formula & space group & system & method & remark & result \\
\hline
gamma-indium(II) selenide & R3m & interstitial magnesium atom (Mg$_{i}$) & DFT-HSE06 & a lower state may be missing; a further charge may be stable; this method missed its lab check & most positive stable charge 2 e; lowest stable net charge 0.00 e \\
tetragonal BaTiO3 & P4mm & interstitial Cr & r²SCAN with HSE06 band edges & the perfect host is probably unstable at 0 K; a lower state may be missing; a further charge may be stable & most positive stable charge 6 e; lowest stable net charge 1 e \\
monoclinic zirconium(IV) oxide & P2$_{1}$/c & zinc incorporated on the zirconium sublattice (Zn$_{Zr}$) & r²SCAN with HSE06 band edges & a further charge may be stable & most positive stable charge 0.00 e; lowest stable net charge -2 e \\
hafnium zirconate (HfZrO$_{4}$) & P2$_{1}$ & hydrogen incorporated on the oxygen sublattice (H$_{O}$), an ordered alloy, on the 2a site with 2 Zr + 1 Hf + 1 O neighbours at a mean 2.21 Å & r²SCAN with HSE06 band edges & the carriers may be the host's own; a further charge may be stable; this method missed its lab check & most positive stable charge 1 e; lowest stable net charge -1 e \\
AlSb & F-43m & As on Al's site & DFT-HSE06 & a charge may not be stable & most positive stable charge 2 e \\
B-ditantalum pentoxide & C2/c & hafnium incorporated on the tantalum sublattice (Hf$_{Ta}$) & r²SCAN with HSE06 band edges & this method missed its lab check & most positive stable charge 1 e; lowest stable net charge -1 e \\
h-boron nitride & - & vanadium incorporated on the boron sublattice & r²SCAN+rVV10 with HSE06 band edges & this method missed its lab check & most positive stable charge 2 e; lowest stable net charge -1 e \\
monoclinic hafnium(IV) oxide & - & interstitial manganese atom (Mn$_{i}$) & r²SCAN with HSE06 band edges & a lower state may be missing; the carriers may be the host's own; a charge may not be stable & most positive stable charge 4 e \\